Simulation summary

With r2SCAN+rVV10, we obtain for Bi4Po2O9Br2 in P4mm, no. 99 an electrons per atom (filled shells, O 2p) of 5.0, a band centre from the valence band top (filled shells, O 2p) of -2.33 eV, an electrons per atom (filled shells, Br 4p) of 5.6 and a band centre from the valence band top (filled shells, Br 4p) of -1.39 eV. With DFT (r2SCAN), we obtain for Al3ZnPd12 in P4/mmm, no. 123 an electrons per atom (filled shells, Pd 4d) of 9.3, a band centre from the Fermi level (filled shells, Pd 4d) of -2.79 eV, an electrons per atom (filled shells, Zn 3d) of 10, a band centre from the Fermi level (filled shells, Zn 3d) of -6.93 eV, an electrons per atom (filled shells, Al 3p) of 1.9 and a band centre from the Fermi level (filled shells, Al 3p) of -3.90 eV. With r2SCAN+rVV10, we obtain for TeSe in P1, no. 1 an electrons per atom (filled shells, Te 5s) of 1.9, a band centre from the valence band top (filled shells, Te 5s) of -11.18 eV, an electrons per atom (filled shells, Te 5p) of 3.9, a band centre from the valence band top (filled shells, Te 5p) of -3.06 eV, an electrons per atom (filled shells, Se 4p) of 4.2 and a band centre from the valence band top (filled shells, Se 4p) of -3.30 eV. Calculations on YMg3Pt2 in Pmc21 with DFT (r2SCAN) yield an electrons per atom (filled shells, Y 4d) of 2.2, a band centre from the Fermi level (filled shells, Y 4d) of -2.68 eV, an electrons per atom (filled shells, Pt 5d) of 9.4 and a band centre from the Fermi level (filled shells, Pt 5d) of -3.44 eV. Calculations on InMg4Ba2Si3 in P-4m2, no. 115 with DFT (r2SCAN) yield an electrons per atom (filled shells, Ba 5p) of 6.0, a band centre from the Fermi level (filled shells, Ba 5p) of -13.55 eV, an electrons per atom (filled shells, In 5s) of 1.6, a band centre from the Fermi level (filled shells, In 5s) of -5.19 eV, an electrons per atom (filled shells, In 5p) of 2.8 and a band centre from the Fermi level (filled shells, In 5p) of -2.02 eV. With DFT (r2SCAN), we obtain for Ga2MgSr2 in C2/m, no. 12 an electrons per atom (filled shells, Ga 4s) of 1.5, a band centre from the Fermi level (filled shells, Ga 4s) of -5.94 eV, an electrons per atom (filled shells, Ga 4p) of 3.2 and a band centre from the Fermi level (filled shells, Ga 4p) of -1.44 eV. With DFT (r2SCAN), we obtain for Rh6YbP4 in P-6, no. 174 an electrons per atom (filled shells, Yb 5d) of 2.1, an electrons per atom (filled shells, Yb 4f) of 13.6, a band centre from the Fermi level (filled shells, Yb 4f) of -0.62 eV, an electrons per atom (filled shells, Rh 4d) of 8.2, a band centre from the Fermi level (filled shells, Rh 4d) of -3.31 eV and an electrons per atom (filled shells, P 3p) of 3.4. Calculations on SnRh2As in P21/m, no. 11 with DFT (r2SCAN) yield an electrons per atom (filled shells, Rh 4d) of 8.3, a band centre from the Fermi level (filled shells, Rh 4d) of -2.87 eV, an electrons per atom (filled shells, Sn 5s) of 1.4, a band centre from the Fermi level (filled shells, Sn 5s) of -7.95 eV, an electrons per atom (filled shells, Sn 5p) of 2.5 and a band centre from the Fermi level (filled shells, Sn 5p) of -3.56 eV. With DFT (r2SCAN), we obtain for Ga3LaGe in Cmcm, no. 63 an electrons per atom (filled shells, La 5d) of 2.1, a band centre from the Fermi level (filled shells, La 5d) of -2.73 eV, an electrons per atom (filled shells, La 4f) of 0.2, a band centre from the Fermi level (filled shells, La 4f) of -1.39 eV, an electrons per atom (filled shells, Ga 4s) of 1.1 and a band centre from the Fermi level (filled shells, Ga 4s) of -6.60 eV. Calculations on Ru in P63/mmc, no. 194 with DFT (r2SCAN) yield an electrons per atom (filled shells, Ru 4d) of 7.1 and a band centre from the Fermi level (filled shells, Ru 4d) of -3.20 eV. With r2SCAN+rVV10, we obtain for In2HfF6 in P-3m1 an electrons per atom (filled shells, In 5s) of 1.5, a band centre from the valence band top (filled shells, In 5s) of -3.30 eV, an electrons per atom (filled shells, In 5p) of 0.8, a band centre from the valence band top (filled shells, In 5p) of -4.18 eV, an electrons per atom (filled shells, Hf 5d) of 1.4 and a band centre from the valence band top (filled shells, Hf 5d) of -7.10 eV. Calculations on C8H5N4NaO4 in P-1, no. 2 with r2SCAN+rVV10 yield an electrons per atom (filled shells, C 2p) of 2.3, a band centre from the valence band top (filled shells, C 2p) of -5.64 eV, an electrons per atom (filled shells, O 2p) of 4.8, a band centre from the valence band top (filled shells, O 2p) of -4.01 eV, an electrons per atom (filled shells, N 2p) of 3.6 and a band centre from the valence band top (filled shells, N 2p) of -3.83 eV. With r2SCAN+rVV10, we obtain for SnTlNaBr6 in P-31c, no. 163 an electrons per atom (filled shells, Br 4p) of 5.4 and a band centre from the valence band top (filled shells, Br 4p) of -1.69 eV. Calculations on AlCu4Pd5 in P4/mmm, no. 123 with DFT (r2SCAN) yield an electrons per atom (filled shells, Pd 4d) of 9.5, a band centre from the Fermi level (filled shells, Pd 4d) of -2.97 eV, an electrons per atom (filled shells, Cu 3d) of 9.8, a band centre from the Fermi level (filled shells, Cu 3d) of -2.08 eV, an electrons per atom (filled shells, Al 3p) of 2.2 and a band centre from the Fermi level (filled shells, Al 3p) of -4.32 eV. With DFT (r2SCAN), we obtain for Zn7Cu5 in C2/m, no. 12 an electrons per atom (filled shells, Cu 3d) of 9.8, a band centre from the Fermi level (filled shells, Cu 3d) of -3.32 eV, an electrons per atom (filled shells, Zn 3d) of 10 and a band centre from the Fermi level (filled shells, Zn 3d) of -7.89 eV. With r2SCAN+U+rVV10, we obtain for NiSb2F8·6H2O in P21/c, no. 14 an electrons per atom (filled shells, Ni 3d) of 8.2, a band centre from the valence band top (filled shells, Ni 3d) of -1.69 eV, an electrons per atom (filled shells, Sb 5s) of 1.7, a band centre from the valence band top (filled shells, Sb 5s) of -4.73 eV, an electrons per atom (filled shells, Sb 5p) of 1.2 and a band centre from the valence band top (filled shells, Sb 5p) of -3.43 eV. Calculations on RbTh2P3O12 in C2/c, no. 15 with DFT (r2SCAN) yield an electrons per atom (filled shells, P 3p) of 1.0, a band centre from the valence band top (filled shells, P 3p) of -4.88 eV, an electrons per atom (filled shells, O 2p) of 4.9 and a band centre from the valence band top (filled shells, O 2p) of -2.55 eV. Calculations on YAuZn in P63/mmc with DFT (r2SCAN) yield an electrons per atom (filled shells, Y 4d) of 2.3, a band centre from the Fermi level (filled shells, Y 4d) of -2.40 eV, an electrons per atom (filled shells, Au 5d) of 9.6, a band centre from the Fermi level (filled shells, Au 5d) of -4.97 eV, an electrons per atom (filled shells, Zn 3d) of 10 and a band centre from the Fermi level (filled shells, Zn 3d) of -7.40 eV. Calculations on ZrUBaS6 in P-31c, no. 163 with r2SCAN+rVV10 yield an electrons per atom (filled shells, Ba 5p) of 6.0, a band centre from the valence band top (filled shells, Ba 5p) of -12.02 eV, an electrons per atom (filled shells, U 6d) of 2.9, an electrons per atom (filled shells, U 5f) of 2.8, a band centre from the valence band top (filled shells, U 5f) of -1.01 eV and an electrons per atom (filled shells, Zr 4d) of 2.6. Calculations on CaLaIrPd in F-43m with DFT (r2SCAN) yield an electrons per atom (filled shells, La 5d) of 2.3, a band centre from the Fermi level (filled shells, La 5d) of -2.39 eV, an electrons per atom (filled shells, La 4f) of 0.2, a band centre from the Fermi level (filled shells, La 4f) of -1.76 eV, an electrons per atom (filled shells, Ir 5d) of 8.3 and a band centre from the Fermi level (filled shells, Ir 5d) of -1.71 eV. With DFT (r2SCAN), we obtain for Pd2In2Sn in Pmmn an electrons per atom (filled shells, Sn 5s) of 1.4, a band centre from the Fermi level (filled shells, Sn 5s) of -7.62 eV, an electrons per atom (filled shells, Sn 5p) of 2.5 and a band centre from the Fermi level (filled shells, Sn 5p) of -3.72 eV. Calculations on Ta2CSb2 in R-3m, no. 166 with r2SCAN+rVV10 yield an electrons per atom (filled shells, Ta 5d) of 4.0, a band centre from the Fermi level (filled shells, Ta 5d) of -3.55 eV, an electrons per atom (filled shells, C 2p) of 3.3, a band centre from the Fermi level (filled shells, C 2p) of -5.23 eV, an electrons per atom (filled shells, Sb 5s) of 1.8 and a band centre from the Fermi level (filled shells, Sb 5s) of -9.00 eV. Calculations on GaInYLa in P4mm, no. 99 with DFT (r2SCAN) yield an electrons per atom (filled shells, In 5s) of 1.2, a band centre from the Fermi level (filled shells, In 5s) of -5.59 eV, an electrons per atom (filled shells, In 5p) of 2.1, a band centre from the Fermi level (filled shells, In 5p) of -1.85 eV, an electrons per atom (filled shells, Ga 4s) of 1.2 and a band centre from the Fermi level (filled shells, Ga 4s) of -6.18 eV. With DFT (r2SCAN), we obtain for NaScCr2O8·2H2O in C2/c, no. 15 an electrons per atom (filled shells, Sc 3d) of 1.1, a band centre from the valence band top (filled shells, Sc 3d) of -2.84 eV, an electrons per atom (filled shells, Cr 3d) of 3.9, a band centre from the valence band top (filled shells, Cr 3d) of -3.45 eV, an electrons per atom (filled shells, O 2p) of 4.8 and a band centre from the valence band top (filled shells, O 2p) of -2.12 eV. With DFT (r2SCAN), we obtain for Ir2La4F in Fd-3m, no. 227 an electrons per atom (filled shells, La 5d) of 2.0, a band centre from the Fermi level (filled shells, La 5d) of -2.26 eV, an electrons per atom (filled shells, La 4f) of 0.2, a band centre from the Fermi level (filled shells, La 4f) of -2.34 eV, an electrons per atom (filled shells, Ir 5d) of 8.0 and a band centre from the Fermi level (filled shells, Ir 5d) of -2.72 eV. Calculations on AuPt2Ca3 in Cmmm, no. 65 with DFT (r2SCAN) yield an electrons per atom (filled shells, Pt 5d) of 9.5, a band centre from the Fermi level (filled shells, Pt 5d) of -2.77 eV, an electrons per atom (filled shells, Au 5d) of 9.8 and a band centre from the Fermi level (filled shells, Au 5d) of -4.87 eV. With DFT (r2SCAN), we obtain for Mn in P4132, no. 213 an electrons per atom (filled shells, Mn 3d) of 5.6 and a band centre from the Fermi level (filled shells, Mn 3d) of -3.13 eV. With DFT (r2SCAN), we obtain for CsFeInH6 in P312 an electrons per atom (filled shells, In 5p) of 1.7, a band centre from the valence band top (filled shells, In 5p) of -3.92 eV, an electrons per atom (filled shells, H 1s) of 1.2 and a band centre from the valence band top (filled shells, H 1s) of -3.73 eV. With DFT (r2SCAN), we obtain for Ga4Cu3Mg2 in Fmmm, no. 69 an electrons per atom (filled shells, Cu 3d) of 9.7, a band centre from the Fermi level (filled shells, Cu 3d) of -3.81 eV, an electrons per atom (filled shells, Ga 4s) of 1.3, a band centre from the Fermi level (filled shells, Ga 4s) of -6.70 eV, an electrons per atom (filled shells, Ga 4p) of 2.6 and a band centre from the Fermi level (filled shells, Ga 4p) of -3.96 eV. With DFT (r2SCAN), we obtain for InSc6P2Se3 in C2/m, no. 12 an electrons per atom (filled shells, Sc 3d) of 1.9, a band centre from the Fermi level (filled shells, Sc 3d) of -2.87 eV, an electrons per atom (filled shells, In 5s) of 1.3, a band centre from the Fermi level (filled shells, In 5s) of -5.74 eV, an electrons per atom (filled shells, In 5p) of 2.6 and a band centre from the Fermi level (filled shells, In 5p) of -1.60 eV. Calculations on Al19Ni5Gd3 in Cmcm, no. 63 with DFT (r2SCAN) yield an electrons per atom (filled shells, Al 3p) of 2.2 and a band centre from the Fermi level (filled shells, Al 3p) of -3.88 eV. Calculations on Mo2FeRbO8 in P-3m1, no. 164 with r2SCAN+U yield an electrons per atom (filled shells, Rb 4p) of 6.0, a band centre from the valence band top (filled shells, Rb 4p) of -8.00 eV, an electrons per atom (filled shells, Fe 3d) of 5.5, a band centre from the valence band top (filled shells, Fe 3d) of -5.40 eV, an electrons per atom (filled shells, Mo 4d) of 3.4 and a band centre from the valence band top (filled shells, Mo 4d) of -3.42 eV.